| Compound | Case | Functional | Remark | Result |
|---|---|---|---|---|
| S-site-doped 2H-MoS₂ (P63/mmc) with an atomic ratio N/(S + N) of 1.56% (5.8×10²⁰ cm⁻³) | periodically doped bulk layered solid, neutral dopants, cell held at the pristine r2SCAN+rVV10 size and shape, no spin-orbit interaction | LAK on r²SCAN+rVV10 geometries | not checked against measurements | Fermi level depth below the valence band maximum (undoped host, rigid-band approximation, same hole concentration) 0.324 eV; electronic density of states at EF from the undoped band structure, held rigid with the same number of valence band holes 2.9e+21 per eV per cm³ |
| Hg-doped InAs (F-43m, 5.6×10²⁰ cm⁻³, 3.12% of In sites substituted) | regular array of uncharged dopant atoms, r2SCAN+rVV10-optimized cell of the undoped host, spin-orbit effects omitted | DFT (r2SCAN) | not checked against measurements | εv − εF 0.171 eV; depth of the Fermi level below the CBM 0.234 eV |